Calculated properties

formula, space group, case, theory, density of states within about 0.4 eV of the Fermi energy [states/eV per atom]
BaCa2Au2, I4/mmm, -, HSE03, 0.612
Al3Ga2N3P2, R3m, "In replacing Al (next to 1 N), 1-in-12 replacement", optB86b-vdW, 0.086